- a-HfO₂ functionalized with OH at 6.7 groups/nm², surface Hf atom (bonded to 6 O, and to O of the adsorbate; 3.1 Å below the adsorbate-free surface's top heavy atom) beside reacted hexafluoroacetylacetone (enol) (split into C5HF6O2 (on Hf) and H (on O)), at a coverage of 0.84/nm²: r2SCAN ΔSCF on r2SCAN+rVV10 geometries (remark: its lab check passed, but had no case like this; one small patch, and a learned potential made the glass; other products may be lower; less sure for a transition metal in a compound) Hf 4f7/2 binding energy shift relative to the substrate peak 0.65 eV, Hf 4f7/2 XPS shift due to initial-state effects, measured from the substrate's own peak 0.57 eV, final-state relaxation term in BE(Hf 4f7/2) − BE(substrate Hf 4f7/2) 0.08 eV
- α-cristobalite SiO₂(101) surface with 4.9 single silanol groups per nm², Hf atom (in C4H9Cl2HfO; bonded to O and 2 Cl, and to 2 O of the surface) of the adsorbed product of the step O-HfCl3* + tBuOH → O-HfCl2(OtBu)* + HCl (earlier: HfCl4 binds at O-H and loses Cl as HCl), at a coverage of 0.61/nm²: HSE06 ΔSCF on r2SCAN+rVV10 geometries (remark: not checked against measurements; the product may have lower forms; less sure for a transition metal in a compound) XPS chemical shift of Hf 4f7/2 vs. Hf bonded to 4 Cl in HfCl₄(g) -1.48 eV